formula  space group  system  functional  remark  result
KLa3Te4  I4/mmm  (101) surface  r2SCAN+rVV10  -  E_surf 0.64 J/m2
zircon (ZrSiO₄)  -  -  GLLB-SC  -  computed difference between the direct and fundamental band gaps (GLLB-SC) 0.29 eV
BeIr₂O₄ (beryllium iridium oxide)  No. 62  (111) slab  DFT (r2SCAN)  may be polar  E_surf 1.95 J/m2
MoGaAl intermetallic  No. 63  (010) slab  DFT (r2SCAN)  -  E_surf 1.35 J/m2
Ta₂SiTe₄  No. 2  -  r2SCAN+rVV10  -  sliding energy barrier 2.10 meV/Å^2
Ni₂Ba₂GeP  No. 12  -  DFT (r2SCAN)  -  formation energy from the elements -0.77 eV per atom
Ba₁₁Bi₄Te₅ (barium bismuth telluride)  No. 9  neutral missing tellurium atom, in the tellurium-rich limit  r2SCAN+rVV10  -  formation energy 4.53 eV
Ca₆MnN₅ (calcium manganese nitride)  No. 193  -  hybrid DFT (HSE06)  -  computed band-gap energy 2.36 eV
FeCoAs  P-62m  compare: mixture  RPBE  -  GGA-RPBE atomic volume 12.82 Å3/atom; RPBE formation energy -0.071 eV per atom; maximum atomic moment m_max at the RPBE level 2.40 μ_B
LiMn2Si2Te6  P-31c  -  DFT (r2SCAN)  -  maximum atomic magnetic moment μ_max 4.38 μ_B; Js 0.35 T; spin polarization ratio at the Fermi energy (absolute value) 98 %; E(lowest non-FM order) − E(FM) 49 meV per magnetic atom
VAgP₂S₆  No. 13  -  r2SCAN+rVV10  -  formation energy from the elements -0.53 eV per atom
ScInSe2  P63/mmc  -  r2SCAN+rVV10  -  mass per unit volume 5.30 g/cm3; crystal binding energy relative to isolated atoms 4.43 eV per atom